At the r2SCAN meta-GGA level, Fe substituting for Ti in beta-Ti3Au (Pm-3n) (1 in 24) shows a degree of spin polarisation around E_F of -2.43 %, a net spin magnetization integrated over the cell of 0.725 Bohr magnetons and a max. atomic spin moment m_s of 2.631 Bohr magnetons.

At the vdW-DF2 level, Mg2Cd5HgS8 (Fmm2) shows a hole eff. mass (directional harmonic avg.) of 0.330 mₑ and an excess enthalpy over a mechanical mixture of P-4m2 MgCd3S4 and P-4m2 MgHg3S4 of 0.601 meV per atom.

According to r2SCAN+rVV10, Cd at the Al position (CdAl) in ordered ZrIn0.5Al0.5 (I4/mmm) (on 1 of 8 sublattice sites) has an electronic density of states near the Fermi level (within about 0.4 eV) of 0.634 states/eV per atom.

At the HSE06 hybrid DFT level, Pt2Ge (P31m) shows an electronic density of states near the Fermi level (within about 0.4 eV) of 0.179 states/eV per atom.

At the r2SCAN meta-GGA level, ScZr5Zn4 (P4/mmm) shows an electronic density of states near the Fermi level (within about 0.2 eV) of 0.654 states/eV per atom.

According to HSE06 hybrid DFT, the Pb5SSe2Te2(010) surface (C2/m) (6.6 Å thick film) has a theoretical energy band gap of 0.26 eV.

At the DFT (PBEsol) level, BaCaBiBr (R-3m) shows an average volume per atom of 38.2 Å³/atom.

At the DFT (PBEsol) level, vanadium at the Ti position in SnB2TiO6 (R-3) (on 1 of 4 sublattice sites) shows a substitution energy of 2.61 eV.